Simulation summary

Calculations on Fe2Ga5InSc8 [I4/mmm] with r²SCAN (remark: doubtful: the cells may be in different spin or electronic states, so their differences needn't come from the stated change) yield a mixing energy relative to Sc4FeGa3 and Sc4FeIn3 in the P4/mmm structure of 13.40 meV atom⁻¹.